Calculated properties

Within HSE, Al3BP3As [No. 25] is found to have a computed direct band gap of 1.524 eV.